DFT results

Crystal & Case & Functional & Remark & Share of O in the valence band edge & Share of Ti in the conduction band edge & Share of O in the conduction band edge & Share of Zr in the conduction band edge \\
\hline
a (101) superlattice of rutile TiO2 and ZrO2 & 1 and 3 cation planes in turn, stress-free, space group Pc & r2SCAN+rVV10 & not checked against measurements & 0.99 & 0.85 & 0.08 & 0.07 \\